Calculated properties

Task: estimate the r2SCAN result for YLu2Ni3In3 intermetallic (Amm2).
Answer: mean nearest-neighbour (NN) distance of lutetium for a coordination number of 11 3.055 Å